Computed values

Within vdW-DF3-opt2, Hf3SiC (space group Cmcm, #63) is found to have a density of states N(E) averaged over approximately EF ± 0.4 eV of 0.540 states/eV per atom.
Within r2SCAN+D3(BJ)-ATM, Li incorporated on the Pd sublattice (13-fold site) in palladium germanide Pd3Ge (space group I4/mcm, #140) (site fraction 1/24) is found to have a density of states N(E) averaged over approximately EF ± 0.4 eV of 0.286 states/eV per atom.
Within mBEEF, S incorporated on the P sublattice in titanium phosphide Ti4P3 (space group I-43d, #220) (site fraction 1/12) is found to have a density of states N(E) averaged over approximately EF ± 0.4 eV of 0.689 states/eV per atom.
Within SG4, Al incorporated on the Co sublattice in intermetallic CoPdCuSn (space group P3m1, #156) (site fraction 1/9) is found to have a density of states N(E) averaged over approximately EF ± 0.4 eV of 0.896 states/eV per atom.